{"compound": "surface reaction HCOOH_ads → CHOH_ads + O_ads on Ir(111) with 3.9 × 10¹⁴ cm⁻² of preadsorbed CO", "system": "surface cell area 1.03 nm²", "method": "rev-vdW-DF2", "O-C distance in the transition state (breaking bond) [Å]": 2.04, "magnitude of the transition state's imaginary frequency (rigid slab) [cm-1]": 322, "net Bader charge on the adsorbate in the transition state [e]": -0.53, "zero-point correction to the forward barrier [eV]": -0.04}